Relaxed structures from a DFT study of As on Ga's site at the perfect screw dislocation in GaAs (F-43m)

They can include metastable forms and reference structures, such as a clean host or a free molecule. Learned potentials proposed many of the starting structures, and made any amorphous part.

The defect in the dipole's cell (As289Ga287), relaxed in r2SCAN:
576
Lattice="21.2493 -19.6576 2.0034 20.655 19.6576 -2.0062 0 0 16.0337" pbc="T T T"
Ga 30.109 10.238 -0.984
As 27.779 9.468 -0.769
Ga 13.839 6.89 -0.673
As 13.841 9.344 -0.742
As 25.475 6.183 -0.576
Ga 16.154 10.18 -0.594
Ga 23.126 10.262 -0.576
As 16.149 12.636 -0.557
Ga 25.43 13.558 -0.601
As 18.513 6.126 -0.504
Ga 20.824 6.966 -0.491
As 20.811 9.422 -0.532
As 23.114 12.719 -0.511
Ga 18.459 13.477 -0.473
Ga 18.545 3.674 -0.359
As 18.433 15.931 -0.324
Ga 20.734 16.784 -0.297
Ga 16.434 0.383 -0.041
Ga 40.716 0.401 0.024
As 20.653 19.233 -0.033
Ga 5.786 0.481 0.111
As 25.662 -3.715 0.408
Ga 14.124 -2.952 0.383
As 5.686 2.92 0.384
Ga 35.969 3.627 0.418
Ga 27.985 -2.933 0.525
As 33.648 2.797 0.56
Ga 8.003 3.69 0.622
As 11.855 -3.879 0.692
As 8.009 6.155 0.738
Ga 11.812 -6.294 0.768
As 30.399 -6.959 0.861
Ga 31.282 6.943 0.869
As 30.057 -0.624 0.963
As 10.335 9.391 0.993
As 31.288 9.404 0.968
As 9.461 -6.965 1.112
Ga 29.035 3.684 1.06
As 28.962 6.153 1.146
Ga 10.33 6.932 1.069
Ga 32.709 -6.157 1.217
Ga 12.665 10.165 1.219
As 32.689 -3.677 1.306
As 12.73 2.784 1.334
Ga 26.619 10.28 1.275
As 15.018 6.092 1.377
Ga 24.308 6.998 1.432
As 17.323 9.38 1.427
As 24.298 9.455 1.411
As 26.616 12.742 1.355
Ga 14.977 13.45 1.435
Ga 7.04 -2.767 1.524
As 26.703 2.883 1.54
Ga 15.033 3.634 1.524
As 21.995 6.157 1.519
Ga 17.333 6.924 1.477
Ga 19.636 10.219 1.473
As 19.622 12.674 1.526
Ga 21.933 13.515 1.518
As 4.738 -3.639 1.581
Ga 35.015 -2.925 1.595
As 10.714 -0.566 1.661
As 19.716 2.852 1.682
Ga 22.018 3.701 1.662
As 21.895 15.968 1.679
As 34.881 -0.476 1.939
Ga 12.949 0.369 1.921
Ga 26.612 0.434 1.934
As 17.512 -0.451 2.028
As 24.349 -0.415 1.997
Ga 2.277 0.437 2.002
Ga 19.806 0.406 1.974
Ga 37.211 0.382 2.017
As 6.956 -0.333 2.095
As 19.999 -16.807 2.287
Ga 22.303 -15.958 2.305
As 22.188 -3.699 2.3
Ga 17.572 -2.903 2.278
Ga 24.489 -2.857 2.343
As 22.277 -13.505 2.443
As 19.917 -6.99 2.446
As 15.271 -3.751 2.404
As 37.157 2.822 2.374
Ga 4.531 3.725 2.407
Ga 17.624 -12.739 2.487
Ga 24.589 -12.674 2.519
As 17.617 -10.282 2.54
Ga 19.929 -9.446 2.493
Ga 15.278 -6.205 2.537
Ga 22.226 -6.153 2.454
As 15.308 -13.57 2.579
As 24.584 -10.218 2.552
As 26.898 -6.935 2.622
Ga 10.612 -2.912 2.612
Ga 12.962 -9.479 2.75
Ga 26.898 -9.385 2.69
As 29.242 -3.7 2.664
As 9.177 3.01 2.725
Ga 32.5 3.637 2.708
As 12.968 -7.028 2.769
Ga 29.234 -6.154 2.828
As 32.473 6.104 2.812
Ga 30.112 10.242 3.02
Ga 9.075 0.605 3.069
As 11.524 6.103 3.143
As 33.918 -7.042 3.211
Ga 8.289 -6.098 3.181
Ga 29.954 0.651 3.157
As 30.132 3.037 3.156
Ga 11.526 3.637 3.234
Ga 27.804 6.965 3.202
As 27.792 9.434 3.234
Ga 13.843 6.914 3.342
As 13.832 9.375 3.275
As 8.314 -3.628 3.358
Ga 31.542 -2.934 3.367
As 25.479 6.174 3.421
Ga 16.151 10.19 3.415
Ga 23.122 10.253 3.43
Ga 25.425 13.55 3.398
Ga 25.511 3.718 3.529
As 18.506 6.114 3.504
Ga 20.818 6.958 3.513
As 20.808 9.414 3.474
As 16.141 12.646 3.453
As 23.111 12.709 3.494
Ga 18.452 13.485 3.538
As 36.215 -3.752 3.575
Ga 3.541 -2.834 3.645
As 16.221 2.811 3.588
Ga 38.517 -2.903 3.699
As 23.199 2.883 3.677
Ga 18.532 3.658 3.65
As 18.42 15.94 3.69
Ga 20.722 16.792 3.717
As 27.85 -0.371 3.945
As 38.45 -0.452 3.953
As 3.382 -0.395 3.989
As 20.963 -0.426 4.006
Ga 16.271 0.373 3.971
Ga 23.239 0.436 3.976
Ga 40.744 0.404 4.002
As 20.631 19.241 3.996
As 13.943 -0.482 4.072
Ga 5.651 0.437 4.075
Ga 33.894 0.377 4.083
As 23.476 -16.773 4.285
Ga 18.818 -15.998 4.322
As 18.733 -3.728 4.299
Ga 21.031 -2.876 4.273
Ga 18.757 -6.182 4.444
As 25.679 -3.657 4.412
Ga 14.079 -2.927 4.39
As 31.669 -0.587 4.387
As 5.708 2.904 4.395
Ga 35.985 3.636 4.447
As 18.796 -13.542 4.469
As 25.758 -13.481 4.53
Ga 21.109 -12.701 4.456
As 21.1 -10.245 4.5
Ga 23.414 -9.409 4.539
As 16.45 -7.021 4.528
As 23.403 -6.951 4.484
Ga 27.986 -2.816 4.498
Ga 14.141 -12.759 4.631
Ga 16.454 -9.476 4.561
Ga 25.718 -6.117 4.578
As 33.678 2.794 4.628
Ga 28.073 -12.666 4.705
As 14.142 -10.308 4.705
As 28.075 -10.215 4.716
As 11.745 -3.662 4.678
Ga 7.997 3.827 4.684
Ga 11.758 -6.148 4.768
As 7.988 6.248 4.763
As 30.415 -6.999 4.883
Ga 31.289 6.939 4.882
Ga 30.404 -9.448 4.954
As 10.341 9.399 5.01
As 31.287 9.401 4.97
As 9.45 -6.95 5.127
Ga 10.336 6.943 5.08
Ga 32.764 -6.309 5.212
As 28.964 6.165 5.197
As 32.8 -3.892 5.285
Ga 28.957 3.705 5.283
Ga 12.666 10.177 5.262
Ga 26.611 10.275 5.264
As 12.725 2.733 5.373
As 15.015 6.072 5.384
Ga 24.306 6.986 5.435
As 17.323 9.376 5.432
As 24.296 9.444 5.413
As 26.602 12.732 5.357
Ga 7.059 -2.81 5.498
Ga 15.033 3.608 5.542
As 21.992 6.155 5.523
Ga 17.33 6.916 5.485
Ga 19.637 10.217 5.479
As 19.626 12.675 5.53
Ga 14.979 13.444 5.46
Ga 21.938 13.52 5.522
As 4.743 -3.655 5.58
Ga 35.069 -2.959 5.599
As 26.645 2.921 5.569
Ga 9.041 0.551 5.676
As 19.718 2.851 5.685
Ga 22.023 3.702 5.66
As 21.906 15.977 5.68
Ga 26.705 0.488 5.912
As 17.503 -0.46 5.978
As 35.136 -0.509 5.95
As 6.83 -0.391 6.026
As 24.416 -0.387 6.009
Ga 2.272 0.439 6.049
Ga 19.783 0.403 5.954
Ga 37.378 0.379 6.024
Ga 12.86 0.329 6.137
As 20.002 -16.807 6.29
Ga 22.305 -15.961 6.307
As 22.202 -3.687 6.314
Ga 17.56 -2.908 6.275
As 22.283 -13.506 6.45
As 15.262 -3.76 6.386
Ga 24.504 -2.831 6.359
As 37.194 2.814 6.381
Ga 4.528 3.727 6.388
Ga 17.627 -12.733 6.499
Ga 24.595 -12.668 6.528
Ga 19.933 -9.44 6.505
As 19.923 -6.983 6.459
Ga 15.275 -6.213 6.533
Ga 22.234 -6.143 6.465
As 15.313 -13.564 6.602
As 17.62 -10.276 6.554
As 24.586 -10.214 6.559
As 26.896 -6.94 6.621
As 29.222 -3.672 6.621
Ga 12.959 -9.48 6.725
Ga 26.905 -9.397 6.69
As 12.958 -7.026 6.716
As 9.172 2.864 6.657
Ga 29.216 -6.131 6.802
Ga 10.611 -3.015 6.825
Ga 32.438 3.647 6.759
As 32.46 6.111 6.833
As 31.655 -0.614 6.937
Ga 30.108 10.236 7.029
As 10.702 -0.59 7.085
As 11.511 6.095 7.147
Ga 8.268 -6.109 7.198
Ga 31.565 -3.042 7.18
Ga 11.482 3.634 7.211
Ga 27.774 7.027 7.211
As 27.776 9.472 7.236
As 33.912 -7.027 7.282
As 30.123 2.878 7.269
Ga 13.841 6.887 7.347
As 13.843 9.342 7.281
As 8.272 -3.651 7.397
As 25.469 6.186 7.435
Ga 16.156 10.179 7.425
Ga 23.127 10.26 7.434
Ga 25.43 13.558 7.406
As 18.516 6.124 7.513
Ga 20.827 6.963 7.523
As 20.813 9.42 7.482
As 16.15 12.635 7.465
As 23.114 12.718 7.501
Ga 18.459 13.477 7.547
As 36.209 -3.76 7.614
Ga 3.556 -2.823 7.645
As 16.25 2.817 7.606
Ga 25.484 3.733 7.584
Ga 38.508 -2.906 7.724
As 23.18 2.889 7.69
Ga 18.55 3.672 7.659
As 18.431 15.931 7.697
Ga 20.732 16.785 7.722
Ga 33.81 0.328 7.876
As 38.443 -0.46 8.027
As 3.478 -0.381 8.004
As 20.932 -0.42 8.004
As 27.777 -0.396 7.985
Ga 16.44 0.382 7.982
Ga 23.22 0.442 7.964
Ga 40.725 0.403 8.044
As 20.649 19.233 7.993
As 14.196 -0.502 8.064
Ga 5.784 0.482 8.129
As 23.47 -16.768 8.297
Ga 18.837 -15.988 8.333
As 18.722 -3.72 8.305
Ga 21.023 -2.869 8.278
Ga 29.981 0.582 8.269
As 25.695 -3.662 8.418
Ga 14.125 -2.953 8.402
As 5.686 2.921 8.401
Ga 35.979 3.612 8.437
As 18.806 -13.536 8.477
As 25.762 -13.476 8.542
Ga 21.116 -12.697 8.462
As 21.106 -10.243 8.507
Ga 23.418 -9.406 8.549
As 16.439 -7.013 8.538
As 23.408 -6.951 8.492
Ga 18.75 -6.175 8.452
Ga 28.008 -2.82 8.514
Ga 14.131 -12.744 8.644
Ga 16.445 -9.47 8.571
Ga 25.722 -6.117 8.584
As 33.672 2.739 8.599
Ga 8.003 3.691 8.639
Ga 28.07 -12.638 8.748
As 14.124 -10.28 8.714
As 28.075 -10.189 8.74
As 11.855 -3.879 8.71
Ga 11.812 -6.295 8.785
As 8.01 6.157 8.755
As 30.402 -6.956 8.874
Ga 31.291 6.964 8.904
Ga 30.408 -9.42 8.96
As 10.336 9.395 9.011
As 31.293 9.422 8.984
As 9.46 -6.966 9.127
Ga 10.33 6.934 9.087
Ga 32.709 -6.154 9.23
Ga 28.956 3.849 9.247
As 28.941 6.269 9.191
Ga 12.665 10.175 9.238
As 32.692 -3.671 9.322
Ga 26.614 10.295 9.283
As 12.732 2.783 9.352
As 15.021 6.091 9.396
Ga 24.305 7.006 9.448
As 17.326 9.38 9.445
As 24.298 9.461 9.423
As 26.615 12.752 9.365
Ga 7.04 -2.767 9.539
Ga 15.036 3.634 9.542
As 21.996 6.158 9.537
Ga 17.336 6.923 9.494
Ga 19.639 10.218 9.489
As 19.624 12.673 9.543
Ga 14.975 13.454 9.456
Ga 21.934 13.514 9.534
As 4.738 -3.639 9.593
Ga 35.023 -2.925 9.609
As 26.67 2.918 9.575
As 10.716 -0.566 9.677
As 19.721 2.853 9.703
Ga 22.024 3.701 9.684
As 21.895 15.967 9.696
As 34.878 -0.484 9.943
Ga 12.951 0.37 9.94
Ga 26.607 0.456 9.929
As 24.348 -0.395 10.017
Ga 2.274 0.437 10.023
Ga 19.818 0.408 10.01
Ga 37.204 0.377 10.03
As 17.521 -0.449 10.055
As 6.955 -0.333 10.111
As 20.005 -16.805 10.306
Ga 22.308 -15.953 10.322
As 22.199 -3.69 10.315
Ga 17.576 -2.9 10.3
As 15.274 -3.747 10.423
Ga 24.5 -2.836 10.357
As 37.164 2.818 10.396
Ga 4.531 3.728 10.423
As 22.282 -13.499 10.46
Ga 17.624 -12.742 10.504
Ga 24.594 -12.664 10.536
Ga 19.932 -9.444 10.51
As 19.922 -6.987 10.462
Ga 22.232 -6.144 10.47
As 15.308 -13.58 10.598
As 17.619 -10.283 10.557
As 24.591 -10.206 10.569
As 26.909 -6.909 10.634
Ga 15.281 -6.201 10.556
As 29.261 -3.631 10.644
Ga 10.613 -2.91 10.628
Ga 26.905 -9.365 10.704
As 9.177 3.011 10.741
Ga 32.477 3.644 10.731
Ga 12.967 -9.47 10.768
As 12.971 -7.021 10.786
Ga 29.238 -6.102 10.818
As 32.479 6.114 10.834
Ga 30.03 0.653 10.873
Ga 30.115 10.262 11.04
Ga 9.075 0.606 11.084
As 33.914 -7.03 11.232
Ga 8.29 -6.094 11.194
As 30.123 3.056 11.204
As 11.525 6.105 11.159
Ga 27.778 7.045 11.244
Ga 11.527 3.638 11.25
As 13.832 9.379 11.291
As 27.782 9.492 11.257
As 8.315 -3.625 11.373
Ga 31.548 -2.871 11.365
As 25.472 6.205 11.444
Ga 13.843 6.917 11.358
Ga 16.152 10.192 11.432
Ga 23.124 10.255 11.449
Ga 25.427 13.55 11.416
As 18.508 6.115 11.521
Ga 20.82 6.959 11.532
As 20.81 9.415 11.492
As 16.139 12.648 11.472
As 23.113 12.71 11.51
As 36.208 -3.748 11.599
As 16.224 2.813 11.606
Ga 25.503 3.753 11.565
Ga 18.452 13.485 11.556
Ga 38.509 -2.902 11.719
Ga 3.542 -2.835 11.66
As 23.205 2.894 11.708
Ga 18.535 3.66 11.669
As 18.417 15.941 11.707
Ga 20.72 16.79 11.735
As 27.944 -0.329 11.884
As 38.427 -0.452 11.981
As 3.382 -0.396 12.007
As 21.003 -0.414 12.042
Ga 16.273 0.375 11.991
Ga 23.295 0.449 12.027
Ga 40.726 0.401 12.026
As 20.626 19.239 12.013
As 13.944 -0.479 12.09
Ga 5.651 0.438 12.091
Ga 33.857 0.387 12.088
As 23.477 -16.772 12.303
Ga 18.821 -15.998 12.34
As 18.746 -3.72 12.317
Ga 21.047 -2.866 12.293
As 31.612 -0.524 12.278
As 25.696 -3.639 12.422
Ga 14.082 -2.922 12.408
As 5.708 2.905 12.411
As 18.799 -13.541 12.486
As 25.76 -13.477 12.546
Ga 21.111 -12.698 12.473
As 21.104 -10.24 12.516
As 16.456 -7.015 12.545
As 23.412 -6.942 12.499
Ga 18.765 -6.175 12.46
Ga 27.998 -2.769 12.488
Ga 35.971 3.639 12.459
Ga 14.145 -12.754 12.648
Ga 16.458 -9.47 12.578
Ga 23.418 -9.401 12.556
Ga 25.727 -6.101 12.594
As 33.67 2.804 12.645
Ga 28.074 -12.659 12.72
As 14.148 -10.302 12.721
As 28.076 -10.207 12.729
As 11.747 -3.655 12.694
Ga 7.997 3.829 12.699
Ga 11.761 -6.138 12.785
As 7.988 6.251 12.778
As 30.41 -6.973 12.883
Ga 31.296 6.97 12.905
Ga 30.402 -9.428 12.962
As 10.338 9.408 13.019
As 31.296 9.426 12.985
As 9.453 -6.934 13.143
Ga 10.334 6.95 13.092
Ga 32.753 -6.272 13.225
As 28.964 6.241 13.198
As 32.784 -3.849 13.289
Ga 29.028 3.806 13.338
Ga 12.662 10.188 13.273
Ga 26.607 10.29 13.301
As 12.724 2.734 13.389
As 15.015 6.074 13.399
As 17.323 9.377 13.448
As 24.295 9.452 13.438
As 26.601 12.743 13.383
Ga 7.06 -2.809 13.514
As 21.991 6.16 13.545
Ga 17.33 6.918 13.501
Ga 24.304 6.995 13.465
Ga 19.638 10.218 13.496
As 19.628 12.675 13.546
Ga 14.972 13.451 13.475
Ga 21.94 13.519 13.54
As 4.745 -3.655 13.596
Ga 35.054 -2.943 13.619
As 26.695 3.003 13.583
Ga 15.032 3.609 13.557
Ga 9.041 0.553 13.691
As 19.718 2.854 13.705
Ga 22.021 3.707 13.683
As 21.908 15.975 13.696
Ga 26.867 0.582 13.86
As 17.511 -0.456 13.995
As 35.07 -0.495 13.989
As 6.831 -0.39 14.041
Ga 19.794 0.405 13.974
Ga 37.33 0.378 14.05
As 24.548 -0.358 14.059
Ga 2.269 0.436 14.065
Ga 12.856 0.33 14.153
As 19.999 -16.809 14.309
Ga 22.303 -15.963 14.325
As 22.224 -3.672 14.331
Ga 17.566 -2.903 14.29
As 15.267 -3.754 14.402
Ga 24.533 -2.817 14.377
As 37.179 2.817 14.397
Ga 4.527 3.725 14.405
As 22.283 -13.508 14.466
Ga 17.627 -12.73 14.514
Ga 24.595 -12.669 14.544
Ga 19.937 -9.435 14.52
As 19.931 -6.976 14.475
Ga 15.281 -6.206 14.549
Ga 22.244 -6.133 14.48
As 15.315 -13.561 14.617
As 17.624 -10.272 14.57
As 24.587 -10.215 14.575
As 26.9 -6.938 14.636
As 29.229 -3.662 14.631
Ga 12.967 -9.466 14.74
Ga 26.906 -9.396 14.705
As 12.964 -7.014 14.731
As 9.171 2.866 14.673
Ga 32.339 3.652 14.746
Ga 29.222 -6.122 14.815
Ga 10.611 -3.012 14.842
As 32.468 6.117 14.842
As 10.699 -0.588 15.102
As 31.602 -0.537 15.072
As 30.137 2.644 15.106
Ga 8.269 -6.104 15.219
Ga 31.561 -2.987 15.199
Ga 11.481 3.637 15.225
As 11.509 6.098 15.161
Ga 27.787 7.02 15.244
As 33.904 -7.015 15.291
As 8.272 -3.648 15.415
As 36.2 -3.753 15.63
As 16.246 2.818 15.621
Ga 25.491 3.723 15.601
Ga 38.501 -2.905 15.741
Ga 3.558 -2.826 15.663
As 23.184 2.891 15.708
As 38.429 -0.458 16.039
As 3.481 -0.383 16.019
As 20.955 -0.417 16.015
Ga 23.254 0.443 15.971
Ga 33.783 0.39 15.951
As 14.192 -0.502 16.077
As 27.818 -0.497 16.07
As 23.469 -16.771 16.314
Ga 18.826 -15.993 16.349
As 18.727 -3.716 16.32
Ga 21.029 -2.866 16.292
As 18.801 -13.54 16.493
Ga 21.11 -12.705 16.478
As 21.098 -10.251 16.523
As 23.394 -6.971 16.51
Ga 18.754 -6.172 16.467
As 25.761 -13.478 16.558
Ga 16.447 -9.465 16.587
Ga 23.41 -9.422 16.565
As 16.442 -7.008 16.553
Ga 25.706 -6.158 16.604
Ga 14.129 -12.736 16.657
As 14.128 -10.274 16.728
Ga 28.07 -12.64 16.764
As 28.074 -10.192 16.756
Ga 30.407 -9.421 16.974
